* Yb2SO (P4/mmm): GGA-PBE (remark: doubtful) mixing enthalpy with respect to Fm-3m YbO and Fm-3m YbS 215.4 meV atom⁻¹